{"compound": "amorphous SiO2 with 4.1 OH per nm²", "system": "reaction Ru(C6H6)(chd) → Ru(C6H6)* + chd (Ru(C6H6)(chd) = (benzene)(1,3-cyclohexadiene)ruthenium) at a full inhibitor layer of bis(dimethylamino)dimethylsilane (bound by SiMe2(NMe2)2 + H* → SiC4H12N* + C2H7N; 2.1 per nm²), less one molecule per cell,, 1.45 nm² cell", "method": "r2SCAN+rVV10", "remark": "not checked against measurements; one patch of a glass that a learned potential made; other bonds change too; the reference layer relaxed to a lower form; the slab has a lower form", "overall reaction energy, separated reactants to separated products [eV]": 1.52}
{"compound": "AlF adlayer on the Al-terminated Al3Ta(110) surface", "system": "1.4 nm² cell", "method": "optB88-vdW//rev-vdW-DF2", "remark": "not checked against measurements; at best metastable in rev-vdW-DF2; lies above a mixture of thinner and denser layers in rev-vdW-DF2", "average adsorption energy per adsorbate at a coverage of 6.5 nm⁻² (negative if bound) [eV]": -1.73}
{"compound": "a shorted capacitor of tetragonal (P4mm) PbTiO3 (001) between Pt(001) electrodes", "system": "17 cation planes thick, ending in TiO2, fcc Pt strained to fit the film, abrupt single-domain model, with Zr in place of all the outermost cations at its top interface, polarized toward the top interface", "method": "PBEsol on r2SCAN+rVV10 geometries", "remark": "not checked against measurements; a band edge is near the Fermi level in r2SCAN+rVV10, so carriers may spill into the film", "E_⊥ in the film (normal to the film plane, negative if opposing P) [MV/cm]": 2.0}
{"compound": "gas-phase dissociation GeHMeCl2⁺ → GeHMeCl + Cl⁺", "method": "ωB97M-V//ωB97X-D3(BJ)", "remark": "not checked against measurements", "dissociation energy at 0 K [eV]": 6.61}
{"compound": "clean Ru(0001) surface", "system": "reaction Ru(acac)2(CO)2 → C12H13O6Ru* + H* (by C-H scission; Ru(acac)2(CO)2 = bis(acetylacetonato)dicarbonylruthenium), 1.57 nm² cell, gas at 10 Pa", "method": "transition-state theory on optB88-vdW//r2SCAN+rVV10", "remark": "r2SCAN+rVV10 missed its lab check on sticking probabilities; the adsorbed molecule has a nearly broken bond; with estimated vibrations", "k_B T² d ln k/dT for the reaction from the adsorbed state at 250 °C [eV]": 0.72, "log10 of the surface reaction rate constant relative to the adsorbed state, k in s⁻¹, T = 250 °C": 5.0}
{"compound": "amorphous phase of In-Ga-Zn-O with 3:2:1 cation stoichiometry", "system": "O atom (bonded to 2 Ga and 2 Zn; 3.43 Å from the defect) at interstitial H (charge -1; as H on metal; nearest metals In at 1.7 Å, Zn at 2.8 Å, In at 3.1 Å, Ga at 3.2 Å and Ga at 3.2 Å)", "method": "DFT (r2SCAN)", "remark": "not checked against measurements; a learned potential made the glass; usually not the lowest form at this charge; without the cell's charged background, about 0.2 eV higher per unit of positive charge; with the core hole its sign may differ", "initial-state ΔBE(O 1s) vs. the O mean in the defect-free film [eV]": 0.32, "initial-state chemical shift of the O 1s XPS binding energy from the same atom's defect-free value [eV]": -0.11}
{"compound": "substitutional Mo on Ru sites at the Σ3 (112)[1-10] STGB in CsCl-structured RuAl", "system": "1.15 solute atoms per nm²", "method": "r2SCAN + Landauer transport", "remark": "this method missed its lab check on pure metals' clean boundaries; may not be converged", "solute-induced increase in specific grain boundary resistance [fΩ m²]": 0.152, "Sharvin-corrected specific resistance [fΩ m²]": 0.807, "electron reflection coefficient R (mean) [%]": 52.4, "Landauer conductance per unit cross-sectional area [×10¹⁵ S/m²]": 0.6484}
{"compound": "pristine Si(001)(2×1)", "system": "band of the bend of GeH bonded to three Si (2 modes per cell) at the reacting site after the step PH3(g) → PH2* + H* (at the two atoms of one dimer (bare Si and bare Ge)), 2.4 nm² cell", "method": "DFT-PBEsol", "remark": "not checked against measurements; the product may have lower forms; rough, from few k-points", "infrared intensity per cell, sum of the two in-plane polarizations [km/mol]": 790}
{"compound": "c-boron phosphide", "method": "PBEsol (partly with r2SCAN force constants)", "phonon cutoff frequency [THz]": 24.4, "speed of sound of the slow TA branch averaged over all directions [km s⁻¹]": 6.92, "speed of sound of the fast TA branch averaged over all directions [km s⁻¹]": 7.60, "longitudinal speed of sound v_L averaged over all directions [km s⁻¹]": 11.4}
{"compound": "zircon (ZrSiO4)", "system": "Zr vacancy defect (Vac(Zr)), charge +1, spin 1/2, about C1 symmetry, nucleus: Si with 4 O at 1.60 to 1.70 Å, 1.7 Å from the atom with the most spin", "method": "PBEsol on HSE06 geometries", "remark": "the state is in doubt; the isotropic part lacks core polarization", "²⁹Si Fermi contact term [MHz]": 28.0, "anisotropic ²⁹Si hyperfine constant b (A∥ = a + 2b) [MHz]": -0.73}
{"compound": "product complex of the gas-phase abstraction TiCpCl3 + CH3 → TiCpCl2 + CH3Cl", "system": "doublet", "method": "r2SCAN-D4//ωB97X-D3(BJ)", "remark": "not checked against measurements", "298 K enthalpy referenced to the isolated reactants [kJ mol⁻¹]": 2.5}
{"compound": "a single Si adatom on TiN(111), with a full layer of NH in the places of the next N", "method": "r2SCAN+rVV10", "remark": "an idealized termination", "shortest interatomic distance to N at the equilibrium adsorption site (lowest in energy) [Å]": 1.85, "adatom height at the lowest-energy site, relative to the outermost atom of the clean surface [Å]": 0.11, "Bader charge in the most favourable adsorption site [e]": 1.72, "abs(μ_spin) on the adatom (Hirshfeld, lowest site) [Bohr magnetons]": 0.00}
{"compound": "low-density amorphous structure of InGaZnO4 at 5.24 grams per cubic centimetre", "system": "Zn atom (bonded to 4 O at 1.92 to 2.06 Å), defect-free, quenched sample 2", "method": "DFT (r2SCAN)", "remark": "such values missed their lab check; a learned potential made the glass", "C_Q (e²qQ/h) of ⁶⁷Zn [MHz]": -25.9, "quadrupole asymmetry parameter η": 0.24}
{"compound": "extra F atom at an interstitial site near the amorphous HfO2/amorphous InGa3Zn2O8 interface", "system": "0.1 Å into the amorphous HfO2 from interface 1, bonded to 1 Hf + 1 Zn at charge +1, bonded to 2 Hf + 1 Zn at charge -1", "method": "hybrid DFT (HSE06)", "remark": "one site in one model; this method missed its lab check", "thermodynamic charge-state transition energy (+1/0) measured from the valence band top of amorphous InGa3Zn2O8 [eV]": 1.25, "trap level (+1/0) below E_C of a-InGa3Zn2O8 [eV]": 1.61, "thermodynamic charge-state transition energy (+1/0) measured from the valence band top of amorphous HfO2 [eV]": 0.69, "trap level (+1/0) below E_C of a-HfO2 [eV]": 4.87, "thermodynamic charge-state transition energy (0/-1) measured from the valence band top of amorphous InGa3Zn2O8 [eV]": 1.27, "trap level (0/-1) below E_C of a-InGa3Zn2O8 [eV]": 1.59}
{"compound": "tetragonal Hf0.5Zr0.5O2:Si (P42/nmc, Si at 6.25% of cations)", "system": "clamped to the polar phase's (111) plane at 0% biaxial strain, in its own lowest orientation, one quasi-random Hf15Zr15Si2O64 cell", "method": "HSE06 on r2SCAN+rVV10 geometries", "remark": "not checked against measurements; the tetragonal cell is distorted, and is tetragonal only on average", "offset of the highest occupied level from that of the polar Pca2_1 film, aligned at the anions [eV]": -0.12, "ΔE_C relative to the polar Pca21 film (aligned at the anions) [eV]": -0.01}
{"compound": "gas-phase RhBr(CO) fragmenting into Rh(CO) and atomic bromine", "method": "ωB97M-V//ωB97X-D3(BJ)", "remark": "not checked against measurements", "BDE at 0 K [eV]": 2.69}
{"compound": "clean Pt(111) surface", "system": "one impact of a neutral 6.8 eV Xe atom, incident at 45° from the normal, on a line that passes 0.44 Å from Pt at the top and 1.89 Å from Pt at the top, slab at 0 K, at the moment of the greatest force on the projectile", "method": "DFT (r2SCAN)", "remark": "not checked against measurements; one trajectory, not a mean", "relative potential energy (reference: substrate at rest, projectile far from the surface) [eV]": 2.86}
{"compound": "gaseous benzotriazole", "method": "PBE0-D3(BJ)//ωB97X-D3(BJ)", "IP_vert [eV]": 8.93, "adiabatic ionization energy (AIE) [eV]": 8.77}
{"compound": "the gas-phase reaction BHBr2 → BHBr + Br", "method": "a collision-limit estimate on ωB97M(2)//PBE0-D3(BJ)", "remark": "not checked against measurements", "common logarithm of an upper bound on the high-pressure-limit rate constant in s⁻¹ at 200 °C": -30.8, "common logarithm of an upper bound on the high-pressure-limit rate constant in s⁻¹ at 300 °C": -22.5, "common logarithm of an upper bound on the high-pressure-limit rate constant in s⁻¹ at 400 °C": -16.7}
{"compound": "gas-phase dissociation Ta(NtBu)(NMe2)2⁺ → Ta(NtBu)(NMe2) + NMe2⁺", "method": "ωB97M-V//ωB97X-D3(BJ)", "remark": "not checked against measurements; a ground state's spin is unsure; the ion is taken intact, though it has a lower isomer", "dissociation energy at 0 K [eV]": 6.81}
{"compound": "C substituting for O in a stack of amorphous HfO2 sandwiched between TiN(001) electrodes, with 5.2 nm⁻² of excess O", "system": "in the electrode's outer plane at interface 1, at a site bonded to 1 Hf + 1 Ti, 8.6×10¹³ per cm²", "method": "DFT (r2SCAN)", "remark": "one site in one model; the defect moves or rebonds away from this site", "shortest interatomic distance from the C atom to a bonded neighbor, N [Å]": 1.37, "carbon Bader charge [e]": -0.82}
{"compound": "W (tungsten)", "space_group": "Im-3m, No. 229", "system": "substitutional P on the W site at the 1/2⟨111⟩ screw dislocation, Burgers vector 1/2⟨111⟩, line along ⟨111⟩, one defect per 8.2 Å of line", "method": "DFT-PBEsol", "shortest interatomic distance to P in the bulk crystal [Å]": 2.71, "Löwdin charge of P in the bulk [e]": -0.11}
{"compound": "Si–C bond-breaking reaction between H2O and the organosilicate low-k model compound Si(OSiH3)3-CH3 in the aqueous phase", "system": "3 further explicit waters, in pure water, associative path", "method": "ωB97M-V/SMD//B3LYP-D4", "remark": "this method missed its lab check", "Gibbs energy of activation at 25 °C taken as the largest increase from the reactants or any preceding minimum [kJ mol⁻¹]": 206.5, "log₁₀(k_TST/s⁻¹) per bond (pure H₂O, 25 °C)": -23.4}
{"compound": "alpha-quartz GeO2", "space_group": "P3121", "system": "interstitial Ru", "method": "hybrid DFT (HSE06)", "remark": "a lower state may be missing; a further charge may be stable; a charge may not be stable; the carriers may be the host's own; this method missed its lab check", "maximum stable charge state [e]": 4}